Within r2SCAN+rVV10//rev-vdW-DF2, I2 adsorbed on a MnP-type RhSi(011) slab (axes b < a < c), Si-terminated and precovered with 8.8 Cl per nm² (1.58 nm² cell) (remark: the same calculation in rev-vdW-DF2 missed its lab check on clean surfaces) is found to have an adsorption energy (negative values indicate binding) of -0.71 eV.
RuCp2 adsorbed on Cu(100), with half a layer of Cl in fourfold hollows (c(2×2)) (coverage 0.99 per nm², intact) was studied in r2SCAN+rVV10 (remark: not checked against measurements), where its E_ads (negative for stable adsorption) equals -0.59 eV.
MeOH adsorbed on AlN(0001), with OH on three in four of the top Al atoms and H2O on the rest (coverage 1.00 per nm², intact) was studied in rev-vdW-DF2//r2SCAN+rVV10 (remark: not checked against measurements; the slab has an unscreened polarization field; the surface is metastable, as it has a lower form), where its E_ads (negative for stable adsorption) equals -0.76 eV.
Within rev-vdW-DF2, SiH₃N(CH₃)₂ adsorbed on Co/Si-terminated CoSi(100) precovered with 1.9 ethylcyclopentadienyl groups per square nanometre (1.56 nm² cell) (remark: this method missed its lab check on clean surfaces; an adsorbed state may be short-lived; it may split as it lands) is found to have an adsorption energy (negative values indicate binding) of -1.42 eV.